Simulation summary

At the DFT (PBEsol) level, a B atom occupying a Ge lattice site (site 1 of 2) in ZrTiGe2O8 (space group Cmm2) (substituted fraction x = 1/4) shows an a-axis length of 6.405 Å, a length of lattice vector b of 6.506 Å, a c-axis lattice parameter of 6.125 Å, a mean dopant-site bond length (CN = 6) of 2.030 Å and a relative change in mean atomic volume of 1.501 %.

According to r2SCAN meta-GGA, La2PtSe (space group P6_3/mmc) has an a-axis length of 4.189 Å, a c-axis lattice parameter of 15.20 Å, a ρ of 7.932 g cm⁻³, a mean nearest-neighbor separation of 3.022 Å and a shortest nearest-neighbor distance of 2.964 Å.

At the r2SCAN meta-GGA level, Sc3IrO7 (space group C222_1) (remark: not the ground state) shows an a-axis length of 7.153 Å, a length of lattice vector b of 9.953 Å and a c-axis lattice parameter of 6.950 Å.

At the r2SCAN meta-GGA level, AgHg2InSe4 (space group Ama2) shows an a-axis length of 8.644 Å, a length of lattice vector b of 8.668 Å, a c-axis lattice parameter of 12.33 Å, a ρ of 6.758 g cm⁻³, a mean nearest-neighbor separation of 2.618 Å and an average nearest-neighbor distance around In (CN = 4) of 2.618 Å.

At the r2SCAN meta-GGA level, a Ni atom occupying a Ti lattice site in CaTi2O4 (space group Cmcm) (substituted fraction x = 1/12) shows an a-axis length of 3.082 Å, a length of lattice vector b of 9.706 Å, a c-axis lattice parameter of 10.01 Å, a mean dopant-site bond length (CN = 6) of 2.084 Å and a relative change in mean atomic volume of 0.116 %.

According to r2SCAN meta-GGA, a Ta atom occupying a Zr lattice site in a sheet of HfZrSnSe6 (substituted fraction x = 1/4) has an a-axis length of 6.604 Å, a height difference Δz between the highest and lowest atoms of 3.156 Å, a mean dopant-site bond length (CN = 6) of 2.603 Å and a relative variation of the area per atom of -0.306 %.

According to r2SCAN meta-GGA, a Ga atom occupying an Al lattice site (site 6 of 7) in Ti4ZnAl11 (space group P4mm) (with 9.09% gallium) has an a-axis length of 3.878 Å, a c-axis lattice parameter of 16.42 Å, a mean dopant-site bond length (CN = 12) of 2.765 Å and a relative change in mean atomic volume of -0.342 %.

At the r2SCAN meta-GGA level, a Br atom occupying a Se lattice site (next to 4 Cd) in Mg2Cd4S3Se3 (space group P3m1) (substituted fraction x = 1/12) shows an a-axis length of 4.217 Å, a c-axis lattice parameter of 20.67 Å, a mean dopant-site bond length (CN = 4) of 2.864 Å and a relative change in mean atomic volume of 1.210 %.

At the r2SCAN meta-GGA level, C substituting for N in Zn2GeSiN4 (space group I-42m) (1 in 16) shows an a-axis length of 4.311 Å, a c-axis lattice parameter of 9.287 Å, a mean dopant-site bond length (CN = 4) of 1.940 Å and a relative change in mean atomic volume of 0.749 %.

At the r2SCAN meta-GGA level, a Nb atom occupying an Al lattice site in A15 V3Al (with 25% niobium) shows an a-axis length of 4.804 Å, a mean dopant-site bond length (CN = 12) of 2.723 Å and a relative change in mean atomic volume of 1.361 %.

At the r2SCAN meta-GGA level, Sr5Ir3O12 (space group P-62m) shows an a-axis length of 9.844 Å and a c-axis lattice parameter of 3.269 Å.

According to r2SCAN meta-GGA, GaAl3N2As2 (space group P1) has an a-axis length of 3.554 Å, a length of lattice vector b of 6.137 Å, a c-axis lattice parameter of 6.712 Å, a ρ of 4.346 g cm⁻³, a mean nearest-neighbor separation of 2.076 Å and a mean Ga NN distance of 1.991 Å.

At the HSE06 hybrid DFT level, a Zn atom occupying an Al lattice site (site 2 of 2) in ScAl2B3N6 (space group Cm) (substituted fraction x = 1/6) shows an a-axis length of 11.20 Å, a length of lattice vector b of 2.843 Å, a c-axis lattice parameter of 6.588 Å, a mean dopant-site bond length (CN = 4) of 1.963 Å and a relative change in mean atomic volume of -0.077 %.

At the r2SCAN meta-GGA level, Zr2Nb (space group P4/nmm) shows an a-axis length of 3.346 Å, a c-axis lattice parameter of 11.55 Å, a ρ of 7.073 g cm⁻³, a mean nearest-neighbor separation of 2.986 Å and a shortest nearest-neighbor distance of 2.772 Å.

According to r2SCAN meta-GGA, Co substituting for Zn in ilmenite-type ZnSnO3 (space group R-3) (1 in 8) has an a-axis length of 5.299 Å, a c-axis lattice parameter of 14.05 Å, a mean dopant-site bond length (CN = 6) of 2.146 Å and a relative change in mean atomic volume of -0.052 %.

At the r2SCAN+D3(BJ) level, matlockite-type bismuthyl chloride shows an a-axis length of 3.891 Å, a c-axis lattice parameter of 7.369 Å, a ρ of 7.754 g cm⁻³, a mean nearest-neighbor separation of 2.563 Å and a mean interlayer d-spacing of 7.369 Å. When it is measured, a = 3.883, c = 7.347 Å (tetragonal) and the density is 7.72 g/cm³ (tetragonal, 298 K).

According to r2SCAN meta-GGA, TaAu5 (space group P4/mmm) has an a-axis length of 2.934 Å, a c-axis lattice parameter of 12.18 Å, a ρ of 18.46 g cm⁻³, a mean nearest-neighbor separation of 2.882 Å and a shortest nearest-neighbor distance of 2.848 Å.

At the DFT (PBEsol) level, a N atom occupying a S lattice site (site 1 of 2) in Pb5S3Se2 (space group C2/m) (substituted fraction x = 1/9) shows an a-axis length of 14.00 Å, a length of lattice vector b of 4.161 Å, a c-axis lattice parameter of 10.25 Å, a mean dopant-site bond length (CN = 6) of 2.653 Å and a relative change in mean atomic volume of -3.038 %.

According to DFT (PBEsol), an Y atom occupying a La lattice site in La2Ni9Si (space group Cmmm) (substituted fraction x = 1/6) has an a-axis length of 5.015 Å, a length of lattice vector b of 8.295 Å, a c-axis lattice parameter of 7.853 Å, a mean dopant-site bond length (CN = 18) of 3.013 Å and a relative change in mean atomic volume of -0.827 %.

According to r2SCAN+D3(BJ), Hf2TiSSe5 (space group Cm) has an a-axis length of 13.77 Å, a length of lattice vector b of 3.666 Å and a c-axis lattice parameter of 8.816 Å.

According to r2SCAN meta-GGA, a Ni atom occupying a Pd lattice site (site 1 of 4) in Pd9CuSn2 (space group P4/mmm) (substituted fraction x = 1/18) has an a-axis length of 4.004 Å, a c-axis lattice parameter of 11.42 Å, a mean dopant-site bond length (CN = 12) of 2.694 Å and a relative change in mean atomic volume of -1.037 %.

According to HSE06 hybrid DFT, Sc6AlN7 (space group C2/m) has an a-axis length of 9.900 Å, a length of lattice vector b of 4.454 Å, a c-axis lattice parameter of 7.002 Å, a ρ of 4.290 g cm⁻³, a mean nearest-neighbor separation of 2.177 Å and a β (conventional cell) of 98.15 deg.

According to r2SCAN meta-GGA, a Zn atom occupying an Al lattice site (8-fold site) in Y2Pt4AgAl3 (space group P-4m2) (with 6.67% zinc) has an a-axis length of 4.057 Å, a c-axis lattice parameter of 11.27 Å, a mean dopant-site bond length (CN = 8) of 2.803 Å and a relative change in mean atomic volume of -0.061 %.

At the DFT (PBEsol) level, a Eu atom occupying a Sr lattice site in Sr2MgRhO6 (space group R-3) (substituted fraction x = 1/6) (remark: not the ground state; doubtful) shows an a-axis length of 5.558 Å, a c-axis lattice parameter of 13.34 Å, a mean dopant-site bond length (CN = 12) of 2.728 Å and a relative change in mean atomic volume of -0.708 %.